[GGA-PBEsol] PZT 50/50 (P4mm): formation energy per atom = -2.5 eV per atom